First-principles data

Calculations on the vacancy-Si pair (V_O–Si_Ge) in rutile GeO2 (space group P42/mnm) (global-minimum configuration found for each charge state) with HSE06 (remark: not checked against measurements) yield an E(+2/0) - E_VBM of 2.71 eV, a d(ET − EV)/dp, +2/0 level of -2 meV/GPa and a pressure dependence of the (+2/0) level depth below EC, d(EC − ET)/dP of 54 meV/GPa.

Calculations on Mo-substitutional Ag in freestanding ML 2H-MoTe2 with dielectric-dependent range-separated hybrid r2SCAN (remark: such values missed their lab check) yield an E(+1/0) - E_VBM of 0.45 eV, a donor ionization energy (+1/0) of 1.45 eV, a defect level ε(+1/0) with respect to the vacuum level of -4.95 eV, an acceptor ionization energy (0/-1) of 1.23 eV, an E_CBM - E(0/-1) of 0.67 eV and a defect level ε(0/-1) with respect to the vacuum level of -4.17 eV.

Calculations on a vacancy of N in BN (space group F-43m) (net spin 0 μB at charge +1 and 1 μB at charge 0) with r²SCAN (remark: this method missed its lab check) yield an E(+1/0) - E_VBM of 3.98 eV and a donor ionization energy (+1/0) of 1.01 eV.

Calculations on the vacancy-P pair (V_C–P_C) in 4H-SiC (hexagonal and quasi-cubic C sites, net spin 1 μB at charge +2 and 0 μB at charge +1, metastable configuration at charge +2) with HISS (remark: this method missed its lab check) yield an E(+2/+1) - E_VBM of 1.28 eV and an E_CBM - E(+2/+1) of 2.40 eV.

Calculations on an adatom of Ti on free-standing monolayer WSe2 (2H) under 4% biaxial tension with HSE06 (remark: depends on the cell's size; the carrier is lower when delocalised; the same atoms are lower as another defect; such values missed their lab check) yield an acceptor ionization energy (0/-1) of 1.86 eV, an E_CBM - E(0/-1) of -0.37 eV and a defect level ε(0/-1) with respect to the vacuum level of -3.73 eV.

With DD-r2SCAN, we obtain for the C-Sb pair (C_i–Sb_Si) in Si-I (spin magnetic moments of 0 and 1 μB in charge states +1 and 0, respectively) an E(+1/0) - E_VBM of 0.59 eV and a donor ionization energy (+1/0) of 0.56 eV.

With DD-RSH-CAM, we obtain for a P substitutional on O in HfZrO4 (space group P-1) (ordered alloy, Wyckoff 2i, site environment 1 Hf + 2 Zr + 1 O, d_avg = 2.20 Å) (remark: an unsure finite-size correction; this method missed its lab check) an E(+7/+5) - E_VBM of 2.85 eV and an E_CBM - E(+7/+5) of 3.67 eV.

With DD-RSH-CAM, we obtain for Sn on S's site in stibnite Sb2S3 (space group Pnma) (on the 4c site with 3 Sb neighbours at a mean 2.75 Å) (remark: a charge may not be stable; an unsure finite-size correction) an E(+6/+4) - E_VBM of 0.19 eV and an E_CBM - E(+6/+4) of 1.62 eV.

Calculations on amorphous Sc2O3 with one added Ru atom (mean of per-cell minimum-energy sites) with DD-PBE0 on r2SCAN geometries (remark: not checked against measurements; a learned potential made the glass) yield an E(+4/+3) - E_VBM of 2.09 eV, an E(+3/+2) - E_VBM of 2.88 eV, an E(+2/+1) - E_VBM of 3.37 eV, an E(+1/0) - E_VBM of 3.91 eV and an acceptor ionization energy (0/-1) of 4.61 eV.

Calculations on an Ir substitutional on Zn in zinc-blende ZnS with HSE06 (remark: spin-orbit coupling matters here, and is left out; less sure for a partly filled d or f shell; the host's gap may be too narrow) yield an E(+2/+1) - E_VBM of 0.32 eV, an E_CBM - E(+2/+1) of 3.05 eV, an E(+1/0) - E_VBM of 0.94 eV, a donor ionization energy (+1/0) of 2.44 eV, an acceptor ionization energy (0/-1) of 2.57 eV and an E_CBM - E(0/-1) of 0.80 eV.

Calculations on a Mo interstitial in rhombohedral BaTiO3 (space group R3m) with DD-RSH-CAM (remark: a lower state may be missing; less sure for a partly filled d or f shell; a charge may not be stable; the guest may have taken a host atom's site; this method missed its lab check) yield an E(+5/+4) - E_VBM of 2.69 eV, an E_CBM - E(+5/+4) of 2.50 eV, an E(+4/+3) - E_VBM of 2.98 eV, an E_CBM - E(+4/+3) of 2.21 eV, an E(+3/+2) - E_VBM of 3.18 eV and an E_CBM - E(+3/+2) of 2.01 eV.

With r2SCAN with HSE06 band edges, we obtain for Ag on Nb's site in ferroelectric LiNbO3 (space group R3c) (remark: less sure for a partly filled d or f shell; the host's gap is unsure) an E(-3/-4) - E_VBM of 3.14 eV and an E_CBM - E(-3/-4) of 1.89 eV.